First-principles data

| Compound | Case | Theory | Remark | Result |
|---|---|---|---|---|
| Si(100)-(2×1) surface with all dimers doubly occupied by F (one per dimer atom) | one impact of a neutral 25 eV Ne atom, incident along the normal, on a line that passes 1.31 Å from Si 2.5 Å below the top and 0.63 Å from Si 3.9 Å below the top, slab at 0 K, depths below the host's highest atom, negative above it | r2SCAN molecular dynamics | one trajectory, not a mean | instantaneous projectile kinetic energy (t = 0.8 fs) 24.99 eV; instantaneous projectile kinetic energy (t = 5 fs) 24.93 eV; instantaneous projectile kinetic energy (t = 9.3 fs) 24.72 eV; instantaneous projectile kinetic energy (t = 13.5 fs) 24.56 eV; instantaneous projectile kinetic energy (t = 17.7 fs) 24.62 eV; instantaneous projectile kinetic energy (t = 22 fs) 24.40 eV |
| β-Si3N4(0001) slab carrying 6.0 NH2 and 6.0 NH per square nanometer | one impact of a neutral 50 eV Ar atom, incident along the normal, on a line that passes 1.55 Å from H 0.1 Å above the top and 0.40 Å from H 0.8 Å below the top, slab at 0 K, depths below the host's highest atom, negative above it | r2SCAN molecular dynamics | one trajectory, not a mean | instantaneous projectile kinetic energy (t = 0.8 fs) 50.03 eV; instantaneous projectile kinetic energy (t = 5 fs) 49.91 eV; instantaneous projectile kinetic energy (t = 9.2 fs) 49.24 eV; instantaneous projectile kinetic energy (t = 13.4 fs) 46.50 eV; instantaneous projectile kinetic energy (t = 17.7 fs) 37.19 eV; instantaneous projectile kinetic energy (t = 20.3 fs) 28.31 eV |